DFT results

With SevenNet-l3i5 (machine-learned potential), we obtain for InSeO3F (#2) a G_Hill of 19.55 GPa, a VRH Young's modulus of 49.01 GPa, a ν (Hill average) of 0.254, a longitudinal acoustic velocity (polycrystalline average) of 3.534 km/s, an isotropic aggregate VS of 2.030 km/s and a Debye temperature from elastic constants of 270.9 K.
Calculations on Na2LaSbS4 (P2/m) with PET-OMAD-S (machine-learned potential) yield a G_Hill of 19.49 GPa, a VRH Young's modulus of 47.86 GPa, a highest phonon frequency at q = 0 for the cell used in the calculation of 241.3 cm-1, a ν (Hill average) of 0.228, a longitudinal acoustic velocity (polycrystalline average) of 3.803 km/s and an isotropic aggregate VS of 2.259 km/s.
With DFT (PBEsol), we obtain for ScInGaCrO6 (#146) a G_Hill of 81.94 GPa, a VRH Young's modulus of 216.0 GPa, an elastic stiffness coefficient c11 of 324.8 GPa, an elastic stiffness coefficient c12 of 166.3 GPa, an elastic stiffness coefficient c13 of 133.6 GPa and an elastic stiffness coefficient c33 of 275.2 GPa.
With Stillinger-Weber (force field), we obtain for ordered Cd0.8Hg0.2S0.6Se0.4 (#44) a G_Hill of 33.49 GPa, a VRH Young's modulus of 84.54 GPa, a ν (Hill average) of 0.262, a longitudinal acoustic velocity (polycrystalline average) of 4.240 km/s, an isotropic aggregate VS of 2.408 km/s and a Debye temperature from elastic constants of 269.0 K.
Calculations on CaMg2Cu2 (#139) with PET-MAD-S 1.6 (machine-learned potential) yield a G_Hill of 21.59 GPa, a VRH Young's modulus of 56.53 GPa, an elastic stiffness coefficient c11 of 65.89 GPa, an elastic stiffness coefficient c12 of 42.72 GPa, an elastic stiffness coefficient c13 of 37.28 GPa and an elastic stiffness coefficient c33 of 78.92 GPa.
Calculations on Mn2PtNi6 (#12) with PET-OMat-S (machine-learned potential) yield a G_Hill of 95.78 GPa, a VRH Young's modulus of 244.3 GPa, a highest phonon frequency at q = 0 for the cell used in the calculation of 315.9 cm-1, a ν (Hill average) of 0.275, a longitudinal acoustic velocity (polycrystalline average) of 5.346 km/s and an isotropic aggregate VS of 2.977 km/s.
Calculations on TiNbAl (#194) with MACE-MPA-0 (machine-learned potential) yield a G_Hill of 73.84 GPa, a VRH Young's modulus of 192.6 GPa, an elastic stiffness coefficient c11 of 277.0 GPa, an elastic stiffness coefficient c12 of 132.0 GPa, an elastic stiffness coefficient c13 of 87.47 GPa and an elastic stiffness coefficient c33 of 304.3 GPa.
With SevenNet-l3i5 (machine-learned potential), we obtain for Ag2In2S3O (#6) a G_Hill of 16.51 GPa, a VRH Young's modulus of 42.78 GPa, a highest phonon frequency at q = 0 for the cell used in the calculation of 458.5 cm-1, a ν (Hill average) of 0.296, a longitudinal acoustic velocity (polycrystalline average) of 3.209 km/s and an isotropic aggregate VS of 1.728 km/s.